Simulation summary

At the r2SCAN on r2SCAN+rVV10 geometries level, a surface Mo atom (bonded to 10 Mo, and to O of the adsorbate; level with the adsorbate-free surface's top heavy atom; one of 3 alike) beside intact adsorbed tBuCOOH on bare Mo(110) surface (at a coverage of 0.89/nm²) shows a net Bader charge of the molybdenum atom in the ground state of 0.20 e, a Bader atomic charge q(Mo) in the core-hole final state, hole charge counted of -0.23 e and a max–min spread in initial-state Mo 3d5/2 chemical shifts among like atoms of 0.09 eV.